First-principles data

| crystal | case | method | remark | result |
|---|---|---|---|---|
| Cu impurity at the hcp Ru (10-13)[1-210] symmetric tilt GB | substitutional solute on the Ru site, 1.5 atoms nm⁻² | r²SCAN + Landauer transport | this method missed its lab check on pure metals' clean boundaries; may not be converged | additional specific resistance due to the solute 0.058 fΩ m²; resistance–area product (RA) 0.377 fΩ m²; mean probability of electron backscattering at the interface 39.9 %; Landauer conductance per unit area 1.060 ×10¹⁵ S/m² |
| the aqueous conversion of [Ni(C6H6NO6)(H2O)2]⁻ (octahedral, triplet, ligand bound by 1 amine N and 3 carboxyl O) to [Ni(C6H6NO6)(H2O)3]⁻ (octahedral, triplet, ligand bound by 1 amine N and 2 carboxyl O) | balanced by liquid water; ligand, in any protonation state: nitrilotriacetate | ωB97M-V/SMD//B3LYP-D4 with no outer waters | not checked against measurements | ΔG°(25 °C) 26.3 kJ/mol |
| 2×1-reconstructed Si(100) with both atoms of each dimer terminated by one H apiece | reaction Si-H* + HfCp2Me2 → Si-Hf(C5H5)2Me* + CH4 (HfCp2Me2 = bis(cyclopentadienyl)dimethylhafnium), in-plane cell area 1.18 nm², pressure of the gas 10 Pa | transition-state theory on optB88-vdW//r²SCAN+rVV10 | r2SCAN+rVV10 missed its lab check on sticking probabilities | log10 of the net rate per site in s⁻¹ at 150 °C, ignoring competing reactions -6.4; log10 of the net rate per site in s⁻¹ at 250 °C, ignoring competing reactions -5.6; log10 of the net rate per site in s⁻¹ at 350 °C, ignoring competing reactions -5.1; log10 of the net rate per site in s⁻¹ at 450 °C, ignoring competing reactions -4.7 |
| reaction AlCpI2* → AlI2* + (Cp)* on Al-terminated θ-CuAl2(001) | - | optB88-vdW//rev-vdW-DF2 | this method puts whole depositions too far uphill; an adsorbate has partly split | reaction energy with each species adsorbed separately -0.07 eV |